DFT results

CaLa2GeO6 [R-3]
functional: r²SCAN+rVV10
net spin moment: 0.00 μB per atom

β-ZnB₄O₇
functional: r2SCAN
net spin moment: 0.00 μB per atom

GeSiTe₃ [P-31m]
functional: r²SCAN+rVV10
net spin moment: 0.00 μB per atom

Zr₃Os₄Ga₈ [Fm-3m]
functional: r2SCAN
net spin moment: 0.00 μB per atom

CoGa2Al6 [P-62m]
functional: r2SCAN
net spin moment: 0.00 μB per atom

Ti₂Fe₄Al₃ [R-3m]
functional: PBEsol
remark: the magnetic order is undecided
net spin moment: 0.36 μB per atom

Nb5S4 [I4/m]
functional: r2SCAN
net spin moment: 0.00 μB per atom

MnNi₇ [Fm-3m]
functional: r2SCAN
net spin moment: 1.07 μB per atom

Zr₃Pd₄Sb₄ [I-42m]
functional: r²SCANh
net spin moment: 0.00 μB per atom

HfMn2 [P63/mmc]
functional: r2SCAN
net spin moment: 0.00 μB per atom

V₂CAs [P6₃/mmc]
functional: r2SCAN
net spin moment: 0.00 μB per atom

NbRh₆Be₅ [Immm]
functional: r2SCAN
net spin moment: 0.00 μB per atom

Pb9TiO11 [P4]
functional: r²SCAN+rVV10
net spin moment: 0.00 μB per atom

CaNiGa₂ [Cmcm]
functional: r2SCAN
net spin moment: 0.00 μB per atom

Hf₃Ir₂In₃ [P-62m]
functional: r2SCAN
net spin moment: 0.00 μB per atom

Rb12Au5Bi [Immm]
functional: r2SCAN
remark: the magnetic order is undecided
net spin moment: 0.06 μB per atom

TbCuGe [P6₃mc]
functional: PBEsol
remark: 4f moments left out
net spin moment: 0.00 μB per atom

Li₂B₂S₅ [Cmcm]
functional: r²SCAN+rVV10
net spin moment: 0.00 μB per atom

Sr₄NdMn₅O₁₅ [C2/m]
functional: r2SCAN
remark: 4f moments left out
net spin moment: 0.00 μB per atom

Ba₂Nb₂O₇ [Cmcm]
functional: r2SCAN
net spin moment: 0.00 μB per atom

AgNbF₆ [P4₂/mcm]
functional: r²SCAN+rVV10
net spin moment: 0.00 μB per atom

CuZn2AlS4 [I-42m]
functional: r2SCAN
net spin moment: 0.00 μB per atom

dolomite-type BaTi(BO₃)₂
functional: r2SCAN
net spin moment: 0.00 μB per atom

Ba4Si3O10 [Cmce]
functional: r²SCANh
net spin moment: 0.00 μB per atom

CaBi₆V₄O₂₀ [P-1]
functional: HSE06
net spin moment: 0.00 μB per atom

BaI₂·2H₂O [C2/c]
functional: r2SCAN
net spin moment: 0.00 μB per atom

Al₆Ge₅ [R-3c]
functional: r²SCAN+rVV10
net spin moment: 0.00 μB per atom

alpha-AgAlO₂
functional: r2SCAN
net spin moment: 0.00 μB per atom

ScIn7 [Fm-3m]
functional: r2SCAN
net spin moment: 0.00 μB per atom

YAu₃Ga₂ [C2/m]
functional: r2SCAN
net spin moment: 0.00 μB per atom

Nb₅N₆ [P6₃/mcm]
functional: r2SCAN
net spin moment: 0.00 μB per atom

Ca₂Au₁₇ [R-3m]
functional: r2SCAN
net spin moment: 0.00 μB per atom